DFT results

Task: estimate the r²SCAN + harmonic transition-state theory result for interstitial argon diffusion in ditantalum nitride in P-31m (slowest axis ∥ [001]) (remark: not checked against measurements; the lowest interstitial has a host atom off its site, which may take a high barrier to reach; in the undisturbed crystal it would dissolve less, bind to vacancies more strongly and perhaps move faster; the small cell strains the saddle, raising its energy; most of the impurity would be trapped at vacancies, so a measured diffusivity would be lower).
Answer: log10 of the diffusivity in m²/s (100 °C) -25.3, log10 of the diffusivity in m²/s (400 °C) -17.1, log10 of the diffusivity in m²/s (800 °C) -13.3, activation energy of diffusion (Arrhenius slope at 400 °C) 1.35 eV and log10 of the diffusion prefactor D0 in m²/s (400 °C) -7.0

Task: estimate the HSE06 on r²SCAN geometries result for a Zn atom (with a share of the trapped electrons; neighbours O at 2.05, 2.06 and 2.14 Å; nearest metal Zn at 2.42 Å; 3.67 Å from the defect) at interstitial H (charge -1; as a hydroxyl; nearest metals Zn at 2.3 Å, Zn at 2.3 Å, Zn at 2.4 Å, Zn at 2.6 Å and Zn at 2.9 Å) in non-crystalline Ga-Zn oxide of metal composition Ga:Zn = 1:5 (remark: such values missed their lab check; a learned potential made the glass; it may ionize in a larger cell; metals trap two of the electrons, and in HSE06 such forms are almost never as stable as charge +1; includes a lasting rearrangement of the glass).
Answer: quadrupole coupling C_Q of ⁶⁷Zn 35.1 MHz and field-gradient asymmetry η 0.04